{"compound": "amorphous InGaZnO4 of low density (4.75 g/cm³)", "system": "O atom (bonded to 1 In, 1 Ga and 1 Zn; to 1 In, 1 Ga and 2 Zn without the defect; 2.69 Å from the defect) at interstitial H (charge +1; as a hydroxyl; nearest metals Ga at 2.4 Å, In at 2.7 Å, Zn at 2.9 Å, In at 2.9 Å and Zn at 3.2 Å)", "method": "r²SCAN", "remark": "not checked against measurements; a learned potential made the glass; without the cell's charged background, about 0.2 eV higher per unit of positive charge; with the core hole its sign may differ", "ΔE_B(O 1s, initial state) with respect to the pristine-film O average [eV]": -0.21, "initial-state ΔBE(O 1s) vs. the same atom without the defect [eV]": 0.11}